* LaP5O14 [P2_1/c]: r²SCAN B0 52 GPa
* Sr2CoNbO6 [Fm-3m]: r²SCAN mass density 6.01 g cm⁻³, decomposition energy ΔEd (compound minus competing phases) -18 meV per atom, cohesive energy of the solid 5.94 eV atom⁻¹
* Bi12MoSb11Te36 [P1]: r2SCAN+rVV10 magnetic moment 0.00 μB/atom
* LiAl2PN4 [Pmn2_1]: r²SCAN magnetic moment 0.00 μB/atom
* Nb2MoGe2 [P4/mbm], (221) facet: r²SCAN specific surface energy 1.62 J/m2
* La3Mg3HfTaO12 [Fddd]: r²SCAN G-modulus 73 GPa, modulus of elasticity 187 GPa
* Sc6Pd6CuAl16 [Fm-3m], N in an interstitial position (N_{i}): r²SCAN binding energy Eb of one inserted N atom 4.59 eV, relaxation volume of one N interstitial -4.3 Å³, change in the cell's net magnetic moment due to a single nitrogen interstitial -5.79 μ_B
* RaRhAl4 [Cmcm]: r²SCAN magnetic moment 0.00 μB/atom
* Sn2IrO6 [Cmmm]: r²SCAN (remark: the magnetic order is undecided) maximum on-site magnetic moment 0.35 μ_B, saturation magnetic polarisation Js 0.03 T, magnitude of the spin polarisation of the Fermi-level density of states 28 %, FM stabilisation energy against the most favourable competing order 0.0 meV per magnetic atom
* Ca2LaGeS4Cl3 [Cmc2_1], (100) facet: r²SCAN specific surface energy 0.34 J/m2
* In31Bi29O [P1], (001) surface: RPBE E_ads(H) from RPBE -0.49 eV, DFT-RPBE OH adsorption energy -0.10 eV, relative adsorption energy Ead(H) − Ead(OH) at the RPBE level -0.39 eV
* Ca2Mg4AsP3 [P-3m1]: r2SCAN+rVV10 G-modulus 45 GPa, modulus of elasticity 109 GPa
* K2(NO2)(NO3) [P-1]: r²SCAN mass density 2.06 g cm⁻³, decomposition energy ΔEd (compound minus competing phases) 11 meV per atom, cohesive energy of the solid 3.85 eV atom⁻¹
* Tl4ZrO4 [P-1]: r2SCAN, without spin-orbit coupling, averaged at 300 K, over all directions average effective mass of holes 1.92 m_e
* Sr2Ce2O5 [Cmcm]: r²SCAN (remark: the magnetic order is undecided) maximum on-site magnetic moment 0.91 μ_B, saturation magnetic polarisation Js 0.15 T, FM stabilisation energy against the most favourable competing order 0.0 meV per magnetic atom
* LaAgPd5ThS8 [Pmm2], (100) surface: RPBE (remark: relaxed again to a volume 8% larger than its try's) DFT-RPBE CO adsorption energy -1.07 eV